Calculations on a surface Mo atom (bonded to 10 Mo, and to 2 F of the adsorbate; level with the adsorbate-free surface's top heavy atom; one of 4 alike) beside reacted SF6 (split into S (on Mo) and 6 × F (on Mo)) on bare Mo(110) (coverage 0.89 per nm²) with r2SCAN ΔSCF on r2SCAN+rVV10 geometries (remark: its lab check passed, but had no case like this; other products may be lower) yield a core-level Mo 3d5/2 binding energy (from the Fermi level, calibrated to one measured line) of 227.98 eV, a core-level Mo 3d5/2 binding-energy shift (relative to the substrate's own line) of 0.09 eV, an initial-state part of the Mo 3d5/2 shift (relative to the substrate's own line) of 0.24 eV and a final-state (screening) part of the Mo 3d5/2 shift (relative to the substrate's own line) of -0.15 eV.
With HSE06 ΔSCF on HSE06+D3(BJ) geometries, we obtain for the mean line of the regular Mo atoms inside the monolayer MoS2 in a stack of HfO2 (amorphous) on MoS2 (monolayer) (remark: one small model of the interface) a core-level Mo 3d5/2 binding energy (from the valence band maximum of monolayer MoS2, calibrated to one measured line) of 228.28 eV.
With PBEsol ΔSCF on r2SCAN+rVV10 geometries, we obtain for a Mo atom (in ClMoO2; bonded to 2 O and Cl, and to 2 N of the surface) of the adsorbed product of the step N-H* + MoO2Cl2 → N-MoO2Cl* + HCl on AlN(10-10) with one NH2 adsorbed at each top-layer Al site and one H at each top-layer N site (coverage 1.08 per nm²) (remark: its lab check passed, but had no case like this; its calibration, in a metal, may not carry over; the product may have lower forms; less sure, as electrons probably drifted into a level that the hole pulls down; functionals disagree widely; less sure for a transition metal in a compound) a core-level Mo 3d5/2 binding energy (from the vacuum level of the adsorbate-free surface, calibrated to one measured line) of 235.27 eV.
With r2SCAN ΔSCF on r2SCAN+rVV10 geometries, we obtain for a Mo atom (in ClMoO2; bonded to 2 O and Cl, and to O of the surface) of reacted MoO2Cl2 (split into ClMoO2 (on Ga and O) and Cl (on Zn)) on bare, unpassivated amorphous InGaZnO4 (coverage 0.86 per nm²) (remark: its lab check passed, but had no case like this; one small patch, and a learned potential made the glass; its calibration, in a metal, may not carry over; other products may be lower; less sure, as electrons probably drifted into a level that the hole pulls down; functionals disagree widely; less sure for a transition metal in a compound) a core-level Mo 3d5/2 binding energy (from the vacuum level of the adsorbate-free surface, calibrated to one measured line) of 238.74 eV.
With PBEsol ΔSCF on r2SCAN+rVV10 geometries, we obtain for a Mo atom (in C6H6Mo; bonded to 6 C, and to O and 3 Ru of the surface) of reacted Mo(C6H6)2 (split into C6H6Mo (on O and Ru) and C6H6 (with no bond to the surface)) on Ru(0001), with a quarter layer of O in hcp hollows (2×2) (coverage 0.99 per nm²) (remark: its lab check passed, but had no case like this; its calibration, in a metal, may not carry over; other products may be lower; less sure for a transition metal in a compound) a core-level Mo 3d5/2 binding energy (from the Fermi level, calibrated to one measured line) of 228.02 eV.
Calculations on a Mo atom (in a molecule with no bond to the surface; bonded to 4 N) of intact adsorbed Mo(NMe2)4 on a-SiO2 functionalized with OH at 4.1 groups/nm² (coverage 0.69 per nm²) with HSE06 ΔSCF on r2SCAN+rVV10 geometries (remark: its lab check passed, but had no case like this; one small patch, and a learned potential made the glass; the surface is metastable, as it has a lower form; its calibration, in a metal, may not carry over; at best metastable, as a reacted form is lower; less sure for a transition metal in a compound) yield a core-level Mo 3d5/2 binding energy (from the vacuum level of the adsorbate-free surface, calibrated to one measured line) of 234.71 eV.
With PBEsol ΔSCF on r2SCAN+rVV10 geometries, we obtain for a Mo atom (in Cl3MoO; bonded to O and 3 Cl, and to 2 Ru of the surface) of reacted MoOCl4 (split into Cl3MoO (on Al and Ru) and Cl (on Al and Ru)) on pristine RuAl (110) facet (coverage 1.00 per nm²) (remark: its lab check passed, but had no case like this; its calibration, in a metal, may not carry over; other products may be lower; less sure for a transition metal in a compound) a core-level Mo 3d5/2 binding energy (from the Fermi level, calibrated to one measured line) of 229.10 eV.
Calculations on a Mo atom (bonded to 6 F, and to O of the surface) of intact adsorbed MoF6 on O-covered Ir(111) (0.25 ML, fcc sites, 2×2) (coverage 0.98 per nm²) with RPBE ΔSCF on r2SCAN+rVV10 geometries (remark: its lab check passed, but had no case like this; partly dissociated, with a bond stretched by over 18%; its calibration, in a metal, may not carry over; a bond of the surface opens; less sure for a transition metal in a compound) yield a core-level Mo 3d5/2 binding energy (from the Fermi level, calibrated to one measured line) of 231.45 eV.